First-principles data

| Formula | Symmetry | Case | Theory | Result |
|---|---|---|---|---|
| InAuNiSn (010) surface | C2/m | film 8.3 angstroms in thickness | DFT (r2SCAN) | surface energy 1.02 J/m2 |
| RuCo3 (11-20) surface | P-6m2 | film 3.8 angstroms in thickness | DFT (r2SCAN) | magnetic moment 1.66 μB/atom |